First-principles data

Within DFT (PBEsol), TiW2Mn (P4/nmm) (biaxially strained by -1.2% in the (001) plane) is found to have a density of states within about 0.2 eV of the Fermi level of 0.582 states/eV per atom, an energy relative to the unstrained cell of 6.166 meV/atom and a mean in-plane stress, positive in tension of -5.702 GPa. Ga4AlN2As3 (R3m) (at 5 GPa) was studied in r2SCAN+rVV10, where its density of states within about 0.2 eV of the Fermi level equals 0.058 states/eV per atom. BaAu2AlGa (Pmm2) was studied in DFT (r2SCAN), where its density of states within about 0.2 eV of the Fermi level equals 0.559 states/eV per atom. Ta3NbW2C3 (P3m1) was studied in BEEF-vdW, where its density of states within about 0.2 eV of the Fermi level equals 0.361 states/eV per atom. Within DFT (LDA), In2Se (P-3m1) is found to have a density of states within about 0.2 eV of the Fermi level of 0.306 states/eV per atom. Within WC, Ru7Co (Fm-3m) is found to have a density of states within about 0.2 eV of the Fermi level of 1.071 states/eV per atom. Within hybrid DFT (HSE06), Sr2ScAuS6 (Fm-3m) is found to have a density of states within about 0.2 eV of the Fermi level of 0.242 states/eV per atom. Within LDA (VWN), Mo3IrN (Pm-3m) is found to have a density of states within about 0.2 eV of the Fermi level of 0.885 states/eV per atom. Within DFT (PBEsol), Fe2Al (P-3m1) is found to have a density of states within about 0.2 eV of the Fermi level of 0.591 states/eV per atom, a mean Fermi velocity of 4.359 10⁵ m/s, a spin polarisation near the Fermi level of -13.57 %, a shear modulus (Hill average) of 82.73 GPa, a Young's modulus (Hill average) of 213.6 GPa and an elastic constant C11 of 327.8 GPa. Within DFT (r2SCAN), Rh2Al2Sn (P-3m1) (on the lattice of Rh2In2Sn) is found to have a density of states within about 0.2 eV of the Fermi level of 0.455 states/eV per atom. Within DFT (PBEsol), Y4CdAuZn2 (Pmm2) is found to have a density of states within about 0.2 eV of the Fermi level of 0.905 states/eV per atom. FeCo5Li2 (I4/mmm) was studied in DFT (PBEsol), where its density of states within about 0.2 eV of the Fermi level equals 0.940 states/eV per atom, its spin polarisation near the Fermi level equals -62.54 % and its largest spin moment on one atom equals 2.497 μB. Within r2SCAN+D3(BJ), Hf2NbTe6 (C2/m) is found to have a density of states within about 0.2 eV of the Fermi level of 0.487 states/eV per atom. Mg4CuSe5 (Immm) was studied in DFT (r2SCAN), where its density of states within about 0.2 eV of the Fermi level equals 0.340 states/eV per atom. Within DFT (PBEsol), RuCoIr6 (P4/mmm) (at 5 GPa) is found to have a density of states within about 0.2 eV of the Fermi level of 1.096 states/eV per atom. Within TM, HfZrCo2Pt2Zn2 (P-4m2) (on the lattice of HfZrCo2Ni2Zn2) is found to have a density of states within about 0.2 eV of the Fermi level of 0.298 states/eV per atom, a spin polarisation near the Fermi level of 81.13 % and a largest spin moment on one atom of 1.021 μB. Within N12, Pb4Sb2S (I4/mmm) is found to have a density of states within about 0.2 eV of the Fermi level of 0.294 states/eV per atom. Within DFT (r2SCAN), Fe3Ni5 (R-3m) (biaxially strained by +0.8% in the (0001) plane) is found to have a density of states within about 0.2 eV of the Fermi level of 0.859 states/eV per atom, a spin polarisation near the Fermi level of -67.84 %, a largest spin moment on one atom of 2.943 μB, an energy relative to the unstrained cell of 1.770 meV/atom and a mean in-plane stress, positive in tension of 3.132 GPa. Within r2SCAN+D3(BJ), CuN2 (R-3m) is found to have a density of states within about 0.2 eV of the Fermi level of 0.309 states/eV per atom and a mean Fermi velocity of 6.887 10⁵ m/s. Within DFT (r2SCAN), BaHfAs2 (P6_3/mmc) is found to have a density of states within about 0.2 eV of the Fermi level of 0.141 states/eV per atom. Within TM, Nb2WCo4Cu (Pmmm) is found to have a density of states within about 0.2 eV of the Fermi level of 0.847 states/eV per atom. Nb6NiAg (Pm-3) was studied in DFT (PBEsol), where its density of states within about 0.2 eV of the Fermi level equals 1.253 states/eV per atom, its shear modulus (Hill average) equals 76.51 GPa, its Young's modulus (Hill average) equals 202.2 GPa, its elastic constant C11 equals 349.3 GPa, its elastic constant C12 equals 108.6 GPa and its elastic constant C44 equals 56.03 GPa. Within DFT (r2SCAN), UNi5Si3 (P4/mmm) is found to have a density of states within about 0.2 eV of the Fermi level of 0.780 states/eV per atom, a spin polarisation near the Fermi level of 12.96 % and a largest spin moment on one atom of 2.289 μB. Within hybrid DFT (HSE06), TaPt5 (C2/m) is found to have a density of states within about 0.2 eV of the Fermi level of 0.429 states/eV per atom. Within r2SCAN+rVV10, Hf4C2TeSe (P-6m2) is found to have a density of states within about 0.2 eV of the Fermi level of 0.180 states/eV per atom. Within r2SCAN+D3(BJ), Ge3S4Te2 (C2/m) is found to have a density of states within about 0.2 eV of the Fermi level of 0.183 states/eV per atom. NbCr3Al2C2 (P3m1) (-3% biaxial strain in the (0001) plane, other dimensions held) was studied in hybrid DFT (HSE06) (remark: doubtful: the average over energy may be far from the value at the Fermi level itself, and can even change the other way), where its density of states within about 0.2 eV of the Fermi level equals 0.310 states/eV per atom. Within DFT (LDA), BiAlH6 (Fm-3m) is found to have a density of states within about 0.2 eV of the Fermi level of 0.111 states/eV per atom. Within DFT (LDA), CuTe (P4/nmm) is found to have a density of states within about 0.2 eV of the Fermi level of 0.567 states/eV per atom and a mean Fermi velocity of 5.431 10⁵ m/s. Within r2SCAN+SOC, TaMoAuAl5 (Pmm2) is found to have a density of states within about 0.2 eV of the Fermi level of 0.282 states/eV per atom. Within rMS-RPBEl, Nb8Pb (I4/mmm) is found to have a density of states within about 0.2 eV of the Fermi level of 1.125 states/eV per atom. Within OFR2, LaZrAs2 (R-3m) is found to have a density of states within about 0.2 eV of the Fermi level of 0.459 states/eV per atom and a mean Fermi velocity of 5.295 10⁵ m/s.